First-principles data

[r2SCAN+rVV10] orthorhombic Sc2Te3 in Immm: E_form = -1.41 eV/atom
[the RPA on a reaction (on r2SCAN's orbitals, with some energies from r2SCAN)] monoclinic VMn3P4 in Pm (remark: from its rivals): mean discharge potential against lithium with a lower cut-off of 0.05 V from the random-phase approximation (RPA) = 0.69 V
[r2SCAN+rVV10] (100)-oriented monoclinic C6O2F4 surface in P21/c: E_surf = 0.10 J m-2
[r²SCAN] AlB2-type YSi2: density ρ = 4.20 g/cm^3, formation energy with respect to competing phases = 96 meV atom⁻¹, cohesive energy per atom = 5.03 eV/atom, N(EF) = 0.61 per eV per atom; vs observed: density = 4.265 g/cm³ (hexagonal, X-ray)